- the gas-phase reaction (CH3)2NNH2 → CH3NCH2 + NH3: optB88-vdW//PBE0-D3(BJ) (remark: not checked against measurements) enthalpy change for the reaction at 298 K -43.9 kJ mol⁻¹